Computed values

* BeCd3Te4 in Amm2: SCAN+rVV10 average volume per atom 31.2 Å3/atom
* Ga4BiAs3 in P-43m: HSE average volume per atom 24.8 Å3/atom
* Zr3S4Te2 in P3m1, -1% biaxial strain in the (0001) plane: r2SCAN+D3(BJ) average volume per atom 25.0 Å3/atom
* Ti2WAl3 in R-3m: optB86b-vdW average volume per atom 16.2 Å3/atom
* Cu$_{2}$TlCsBr$_{3}$Cl in P1, triclinic, (001) biaxial strain, ε = +2.4%: GGA-PBEsol average volume per atom 33.3 Å3/atom
* ZnCaOTe in P6$_{3}$mc, hexagonal: TM average volume per atom 21.0 Å3/atom
* Al$_{2}$GaAg$_{2}$ in P$\bar{3}$m1, trigonal: HSE average volume per atom 18.2 Å3/atom
* Al$_{2}$CuNi in P3m1, trigonal: r²SCAN average volume per atom 13.1 Å3/atom
* Na2ZnSiS4 in I-4: GGA-PBEsol average volume per atom 21.7 Å3/atom
* Cu$_{3}$Ag in Cmmm, orthorhombic: GGA-PBEsol average volume per atom 12.8 Å3/atom
* CoLaP in I4$_{1}$md, tetragonal: GGA-PBEsol average volume per atom 18.2 Å3/atom
* Cu$_{3}$Ti in Pm$\bar{3}$m, cubic: GGA-PBEsol average volume per atom 12.8 Å3/atom
* Ti$_{2}$Zr$_{2}$GeSi in P4mm, tetragonal, (001) biaxial strain, ε = +2%: HISS average volume per atom 18.2 Å3/atom
* WLuSr$_{2}$O$_{6}$ in C2/m, monoclinic: r2SCAN+D3(BJ) average volume per atom 13.5 Å3/atom
* TiVC2 in R-3m: LAK average volume per atom 9.7 Å3/atom
* SrMgZnGa2 in I-4m2: HSE average volume per atom 22.5 Å3/atom